## Al (aluminum)
DFT-PBEsol results
density of states within about 0.2 eV of the Fermi level: 0.390 states/eV per atom
mean Fermi velocity: 15.02 10⁵ m/s